We ran r²SCAN on ScPb2TaO6 [Imm2] (Pmm2 order with 100% unlike pairs) (remark: doubtful: it includes the strain energy of another functional's geometry) and found that its energy relative to the Amm2 order is -20.06 meV/atom.
When Al2As5B2In4Sb3 [C2] is calculated with LDA, the energy relative to the Amm2 order is -1.295 meV/atom.
We ran GFN1-xTB (tight binding) on ordered AlP0.75As0.25 [Pm] and found that its energy relative to the Amm2 order is 0.640 meV/atom.
We ran PBE+rVV10L on WCr2B3 [C2/m] (remark: doubtful: it includes the strain energy of another functional's geometry) and found that its energy relative to the Amm2 order is 9.686 meV/atom.
When B4Nb2ScV [P1] (ordering with P1 symmetry, 50% of pairs unlike) is calculated with SevenNet-0 (machine-learned potential), the energy relative to the Amm2 order is -6.064 meV/atom.
When Ta3CN2 [Ima2] is calculated with LDA (remark: doubtful: it includes the strain energy of another functional's geometry), the energy relative to the Amm2 order is -5.115 meV/atom.
When Al3As4B [Amm2] (ordered, space group Imm2) is calculated with PW91 (remark: doubtful: it includes the strain energy of another functional's geometry), the energy relative to the Amm2 order is -0.018 meV/atom.
When C4PbSi3 [Amm2] (ordered, space group Pm) is calculated with PBE+D3 (remark: doubtful: it includes the strain energy of another functional's geometry), the energy relative to the Amm2 order is -0.002 meV/atom.
We ran MACE-MPA-0 (machine-learned potential) on N3Nb2Ta [Cmcm] (ordering with Cmcm symmetry, 56% of pairs unlike) and found that its energy relative to the Amm2 order is -1.296 meV/atom.
We ran GGA-PBE on MoO5W [C2/m] (ordering with C2/m symmetry, 86% of pairs unlike) (remark: doubtful: it includes the strain energy of another functional's geometry) and found that its energy relative to the Amm2 order is 5.598 meV/atom.
We ran GGA-PBE on BaSrZr2O6 [P4/mmm] (remark: doubtful: it includes the strain energy of another functional's geometry) and found that its energy relative to the Amm2 order is 2.236 meV/atom.
We ran PET-MAD-S 1.6 (machine-learned potential) on In3AlP2N2 [Ima2] and found that its energy relative to the Amm2 order is -39.83 meV/atom.
When B3Fe2W [C2/m] is calculated with r²SCAN (remark: doubtful: it includes the strain energy of another functional's geometry), the energy relative to the Amm2 order is 11.24 meV/atom.
We ran GGA-PBE on ordered Ba0.5Sr0.5TiO3 [Fm-3m] (remark: doubtful: it includes the strain energy of another functional's geometry) and found that its energy relative to the Amm2 order is 9.420 meV/atom.
We ran r²SCAN on ordered Hf1.5Zr0.5N [Cc] (remark: doubtful: it includes the strain energy of another functional's geometry) and found that its energy relative to the Amm2 order is -0.097 meV/atom.
When ordered Hf0.75Zr0.25O2 [C2/c] is calculated with LDA (remark: doubtful: it includes the strain energy of another functional's geometry), the energy relative to the Amm2 order is 0.043 meV/atom.
We ran LDA on Al3Ni3YZr2 [Ima2] (remark: doubtful: it includes the strain energy of another functional's geometry) and found that its energy relative to the Amm2 order is -14.68 meV/atom.
When As2Ga4NP [Amm2] (ordering with Imm2 symmetry, 50% of pairs unlike) is calculated with GFN1-xTB (tight binding), the energy relative to the Amm2 order is -0.002 meV/atom.
When KLaTi2O6 [P4/mmm] is calculated with PBE0 (remark: doubtful: it includes the strain energy of another functional's geometry), the energy relative to the Amm2 order is 25.05 meV/atom.
When ordered Mg0.25Cd0.5Zn0.25Se [Imm2] is calculated with PBE+D3(BJ), the energy relative to the Amm2 order is 5.056 meV/atom.
When Sr2ScNbO6 [P4/mmm] is calculated with WC (remark: doubtful: it includes the strain energy of another functional's geometry), the energy relative to the Amm2 order is 0.671 meV/atom.
When ordered Hf0.5Zr0.5ReSi [Pm] is calculated with PW91 (remark: doubtful: it includes the strain energy of another functional's geometry), the energy relative to the Amm2 order is -0.236 meV/atom.
We ran r²SCAN on ordered In0.5Ga0.5P0.75Sb0.25 [Amm2] (ordered, space group Pm) (remark: doubtful: it includes the strain energy of another functional's geometry) and found that its energy relative to the Amm2 order is 4.020 meV/atom.
We ran GGA-PBEsol on In3GaP4 [Amm2] (C2 order) and found that its energy relative to the Amm2 order is -0.016 meV/atom.